## bare In₀.₅Ga₀.₅As(110) with adsorbed AlMe2Cl, associative (non-dissociative) adsorption at 0.69 nm⁻²
RPA+rSE@PBEsol//r²SCAN+rVV10 results
remark: not checked against measurements; the alloy is an ordered stand-in; counts from the monomer, though the vapour can be largely dimers
adsorption energy (negative if bound): -1.63 eV

## the reaction SiH3OC(CH3)(CHC(CH3)(O))* → SiH2OC(CH3)(CHC(CH3)(O))* + H* on Ru/Si-terminated CsCl-type RuSi(110)
RPBE//rev-vdW-DF2 results
remark: not checked against measurements; a lower, chelated state may have been missed
reaction energy for separately adsorbed reactants and products: -0.10 eV

## gas-phase dissociation Co(allyl)(CO)2⁻ → Co(CO)2⁻ + allyl
ωB97M-V//ωB97X-D3(BJ) results
remark: not checked against measurements; the double hybrid and the other functionals disagree; a ground state's spin is unsure; spin-contaminated
E_diss at 0 K: 2.49 eV

## breakdown of CHCO already adsorbed on molybdenum (111) into CH* and CO*
harmonic transition-state theory on RPBE//rev-vdW-DF2 results
log₁₀ of the forward rate constant kf (s⁻¹) at 200 °C: 8.5
log₁₀ of the forward rate constant kf (s⁻¹) at 300 °C: 9.3
log₁₀ of the forward rate constant kf (s⁻¹) at 400 °C: 9.9
log10 of the reverse rate coefficient in s⁻¹ per surface site at 300 °C, for unit coverages of the reacting species: 9.8

## reaction Al(N(CH3)2)I* → AlI* + N(CH3)2* on Al-terminated θ-CuAl2(001)
r²SCAN+rVV10//rev-vdW-DF2 results
remark: this method puts whole depositions too far uphill
reaction energy for separately adsorbed reactants and products: 0.58 eV

## short-circuited Cu/o-HfO₂/Cu heterostructure (polar Pca2_1 phase, all layers (111)-oriented), sharp-interface monodomain model, 6 cation planes, fcc Cu strained to the film's in-plane cell, cubic fluorite reference for P
LDA on r²SCAN+rVV10 geometries results
remark: the same calculation in r2SCAN+rVV10 missed its lab check; the electrode is strained by up to 6.2%; an electrode reconstructed; includes any change in the interface's bonding
change in electron Schottky barrier height on polarization reversal (P away from minus toward the electrode): 0.16 eV

## gas-phase reaction LaCl3(OMe2) → LaCl3 + Me2O
ωB97M(2)//PBE0-D3(BJ) results
remark: not checked against measurements
ΔH_diss(298 K) of the bond: 117.3 kJ/mol

## rearranged clean β-Ga₂O₃(010) + 2.9 adsorbed HF per nm², 1.37 nm² surface cell
rev-vdW-DF2//r²SCAN+rVV10 results
remark: a rebuilt layer, which a real surface needn't reach
shift of the vacuum level from the unmodified surface, relative to the potential deep in the slab: -1.28 eV

## penetration of atomic boron into the silicon-terminated (112) surface of tetragonal-phase MoSi₂, 1.2 B atoms per nm², from the lowest-energy adsorption site to the lowest-energy subsurface site at depth ≤ 2.15 Å
RPBE on rescaled rev-vdW-DF2 geometries results
remark: not checked against measurements
overall classical barrier height (ZPE excluded): 0.24 eV

## a shorted capacitor of polar (Pca21) Hf0.5Zr0.5O2 (001) between W(110) electrodes, 8 cation planes thick, ordered alloy, bcc W strained to fit the film, abrupt single-domain model, polarization counted from cubic fluorite, with 1/2 O removed for each outermost cation at its top interface
r²SCAN+rVV10 results
remark: not checked against measurements; such voltages were far off in lab checks, mostly with the wrong sign
built-in bias from the top-minus-bottom electron barrier difference at zero electric displacement: -0.39 V

## B2 NiAl, Ta substituting for Ni
DFT-PBEsol results
remark: not checked against measurements
triply degenerate eigenvalue of the elastic dipole tensor (> 0 for dilatation of the crystal): 12.9 eV

## Pd_2 cluster adsorbed on Co(0001), best structure from the search, no reaction with the substrate
RPBE results
remark: the same calculation in r2SCAN+rVV10 missed its lab check
binding energy per atom relative to isolated adatoms (positive = bound): 0.10 eV
dissociation energy for loss of one atom as an isolated adatom: 0.20 eV
average binding energy per atom of the supported cluster, free-atom reference (positive = bound): 2.94 eV